DFT results

| compound | symmetry | theory | remark | result |
|---|---|---|---|---|
| Li4InOsO6 | C2 | DFT-r2SCAN | - | magnetic moment 0.00 μB/atom |
| Cs2BaPu2O7 | I4/mmm | r²SCAN+U | - | field gradient Vzz (Cs) 2.59 ×10²¹ V/m²; field gradient's asymmetry (Cs) 0.04; quadrupole coupling size (Cs) 0.215 MHz; highest NQR line (Cs) 0.046 MHz; field gradient Vzz (Ba) -2.22 ×10²¹ V/m²; field gradient's asymmetry (Ba) 0.04 |
| CrLaSbO6 | Cc | r²SCAN+U | - | bulk modulus 143 GPa |
| Ti2SiN | P63/mmc | DFT-r2SCAN | - | interband ε2 (3 eV) 16; interband ε2 (5 eV) 9.8 |
| Cu2YF8 | I422 | DFT-r2SCAN | - | mean Bader basin volume (Y) 11.7 Å³; mean Bader basin volume (Cu) 9.4 Å³; mean Bader basin volume (F) 13.8 Å³ |
| ScTlCl4 | P2/c | r²SCAN+rVV10 | - | electron mass (along b) 3.6 m_e; electron mass (at 9° from [101]) 4.1 m_e; electron mass (at 7° from [10−1]) 5.6 m_e |
| Fr2NaRh3F12 | R-3m | DFT-r2SCAN | - | mean Bader charge (Fr) 0.96 e; mean Bader charge (Na) 0.91 e; mean Bader charge (Rh) 1.69 e; mean Bader charge (F) -0.66 e |
| Ga2ScLa3 | Ibam | DFT-r2SCAN | - | electrons per atom (filled shells, La 5d) 2.2; band centre from the Fermi level (filled shells, La 5d) -1.36 eV; electrons per atom (filled shells, La 4f) 0.1; band centre from the Fermi level (filled shells, La 4f) -0.85 eV; electrons per atom (filled shells, Sc 3d) 1.7; band centre from the Fermi level (filled shells, Sc 3d) -1.09 eV |
| Mg3Cu13 | P4mm | DFT-r2SCAN | - | absorption of a small sphere in water (400 to 700 nm) 28 μm²/μm³; absorption of a small sphere in water (700 to 1350 nm) 0.96 μm²/μm³ |
| C16H15FN2Pd | C2/c | r²SCAN+rVV10 | - | electron effective mass 10.00 m_e |
| Cd2Ba | Imma | DFT-r2SCAN | metallic, and in good metals electrons carry most of the heat | electronic thermal conductivity by Wiedemann Franz at 300 K 9.6 W/(m K); bulk over shear modulus 4.29; longitudinal sound speed 2.50 km/s; transverse sound speed 1.05 km/s; mean sound speed 1.19 km/s; Debye temperature 112 K; minimum lattice thermal conductivity 0.25 W/(m K) |
| Pt2Ca2Sr | P4/mbm | DFT-r2SCAN | - | interband ε2 (0.5 eV) 46; interband ε2 (0.75 eV) 35; interband ε2 (1 eV) 19; interband ε2 (1.25 eV) 20; interband ε2 (1.5 eV) 25; interband ε2 (2 eV) 16 |